Computed values

* TaV5Sn6 (Immm): r²SCAN average bond length from Ta to its 10 closest atoms 2.802 Å
* Al₂Mg₃Se₆ (R3): BLYP volume per atom 28 Å^3/atom
* TaCuSe2 (P63mc): HISS (remark: doubtful) calculated minimum direct band gap 1.679 eV
* NiZrHfS₄ (Cm): r²SCAN ΔE_f -1.6 eV per atom
* Sn₂HgMgAs₃P (P1), +0.75% biaxial strain in the (001) plane: PET-OMat-S (machine-learned potential) (remark: without LO-TO splitting) highest Γ-point phonon frequency 321 1/cm
* Nb₃HfN₄ (I4/mmm): r²SCAN N(E) within ~0.2 eV of E_F 0.462 states/eV per atom
* SrCs₂F₄ (I4/mmm): MS1 calculated band gap 6.4 eV
* hexagonal HfB₂, +2.25% biaxial strain in the (10-10) plane: WC N(E) within ~0.2 eV of E_F 0.097 states/eV per atom, strain energy E_s 18.61 meV atom⁻¹, direction-averaged in-plane stress σ_ip (positive for tension) 13.13 GPa